{"formula": "Ge(001)-(2×1) slab with the remaining surface sites passivated by hydrogen", "case": "band of the symmetric Ge-H stretch of GeH3 bonded to Ge (2 modes per cell) at the reacting site after the step Ge2H6(g) → GeH3* + GeH3* (at the two atoms of one dimer (bare Ge and bare Ge)), computational cell 2.6 nm² in area", "xc": "rev-vdW-DF2", "remark": "not checked against measurements; the product may have lower forms", "surface-normal component of the infrared intensity per cell [km/mol]": 56}
{"formula": "monoclinic HfO₂(001) surface after amination, with 3.8 bridging NH₂ per nm² and 3.8 bridging OH per nm²", "case": "band of the O-H stretch of hydrogen-bonded OH bonded to two Hf (3 modes per cell) at the reacting site before the step N-H* + HfCl4 → N-HfCl3* + HCl, computational cell 1.1 nm² in area", "xc": "GGA-PBEsol", "remark": "not checked against measurements", "surface-normal component of the infrared intensity per cell [km/mol]": 3.7}
{"formula": "hydroxylated α-Al₂O₃(0001) slab bearing 15.3 bridging OH per square nanometer of surface", "case": "band of the bend of OH bonded to two Al (mixed with the bend of OH bonded to two Al and Mo; the 2nd highest in wavenumber of 3 such; 5 modes per cell) at the reacting site after the step O-H* + O-MoF5* → (O)2MoF4* + HF (earlier: MoF6 binds at O-H and loses F as HF), computational cell 1.4 nm² in area", "xc": "r²SCAN+rVV10", "remark": "not checked against measurements; the product may have lower forms", "surface-normal component of the infrared intensity per cell [km/mol]": 31}
{"formula": "H-terminated Si(110) (apart from the reaction site)", "case": "band of the bend of SiH bonded to three Si (4 modes per cell) beside the reacting site before the step SiHCl3(g) → SiHCl2* + Cl* (at two bonded surface atoms (bare Ge and bare Ge)), computational cell 1.3 nm² in area", "xc": "GGA-PBEsol", "remark": "not checked against measurements", "surface-normal component of the infrared intensity per cell [km/mol]": 1.9}
{"formula": "clean Mo(110)", "case": "band of the in-plane vibration of H bonded to three Mo (mixed with the up-and-down vibration of H bonded to three Mo; the lower in wavenumber of 2 such; one mode per cell) at the reacting site before the step NMe2* + H* → HNMe2 (earlier: HNMe2 dissociates at a bond to H), computational cell 1.1 nm² in area", "xc": "r²SCAN+rVV10", "remark": "not checked against measurements", "surface-normal component of the infrared intensity per cell [km/mol]": 0.1}
{"formula": "AlN(101̄0) with 1 ML NH₂ atop surface Al and 1 ML H atop surface N (one per site)", "case": "band of the rock of NH2 bonded to Hf (mixed with the antisymmetric Hf-N stretch of NH2 bonded to Hf; the higher in wavenumber of 2 such; one mode per cell) at the reacting site before the step N-H* + N-Hf(NH2)3* → (N)2Hf(NH2)2* + NH3 (earlier: HfCl4 binds at N-H and loses Cl as HCl, then NH3 replaces the grafted group's Cl with NH2, releasing HCl (three times)), computational cell 0.9 nm² in area", "xc": "r²SCAN+rVV10", "remark": "not checked against measurements", "surface-normal component of the infrared intensity per cell [km/mol]": 12}
{"formula": "hydroxylated α-cristobalite SiO₂(101) (single silanols, 4.9 OH/nm²)", "case": "band of the symmetric Si-C stretch of CH3 bonded to Si (one mode per cell) at the reacting site after the step Hf-O-H* + SiMe3(NMe2) → Hf-O-SiMe3* + HNMe2 (earlier: HfCl4 binds at O-H and loses Cl as HCl, then H2O replaces the grafted group's Cl with OH, releasing HCl (three times)), computational cell 1.6 nm² in area", "xc": "r²SCAN+rVV10", "remark": "not checked against measurements; the product may have lower forms", "surface-normal component of the infrared intensity per cell [km/mol]": 2.7}
{"formula": "clean Al(111)", "case": "band of the Al-Cl stretch of Cl bonded to Al and Mo (mixed with the antisymmetric Mo-Cl stretch of Cl bonded to Al and Mo; Al-Mo stretch of Mo bonded to four Al and four Cl; 3 modes per cell) at the reacting site before the step MoCl4* → MoCl3* + Cl* (earlier: MoCl5 dissociates at its bond to Cl), computational cell 1.1 nm² in area", "xc": "GGA-PBEsol", "remark": "not checked against measurements", "surface-normal component of the infrared intensity per cell [km/mol]": 11}
{"formula": "bare TiN(100)", "case": "band of the Ti-Cl stretch of Cl bonded to Ti (one mode per cell) at the reacting site after the step HfCl4 → HfCl3* + Cl*, 1.2 nm² cell", "xc": "GGA-PBEsol", "remark": "not checked against measurements; the product may have lower forms; less sure, as it couples to atoms that were held", "surface-normal component of the infrared intensity per cell [km/mol]": 9.8}
{"formula": "4H-SiC(0001) surface with each topmost Si atom terminated by one OH group", "case": "band of the bend of OH bonded to Si (3 modes per cell) at the reacting site before the step O-H* + SiMe3(NMe2) → O-SiMe3* + HNMe2, computational cell 1.0 nm² in area", "xc": "GGA-PBEsol", "remark": "not checked against measurements; an idealized termination", "surface-normal component of the infrared intensity per cell [km/mol]": 89}
{"formula": "bare Si₀.₅Ge₀.₅(001)-2×1", "case": "band of the Si-Si stretch of SiH2 bonded to two Si (mixed with the Si-Si stretch of SiH3 bonded to Si; one mode per cell) at the reacting site after the step Si2H6(g) → Si2H5* + H* (at the two atoms of one dimer (bare Si and bare Si)), computational cell 2.5 nm² in area", "xc": "rev-vdW-DF2", "remark": "not checked against measurements; the product may have lower forms", "surface-normal component of the infrared intensity per cell [km/mol]": 0.3}
{"formula": "amorphous InGaZnO₄ with 6.9 OH/nm²", "case": "band of the O-H stretch of OH bonded to Ga (one mode per cell) at the reacting site after the step O-AlCl2* + H2O → O-AlCl(OH)* + HCl (earlier: AlCl3 monomer binds at O-H and loses Cl as HCl), computational cell 1.2 nm² in area", "xc": "GGA-PBEsol", "remark": "not checked against measurements; one small patch, and a learned potential made the glass; the product may have lower forms", "surface-normal component of the infrared intensity per cell [km/mol]": 12}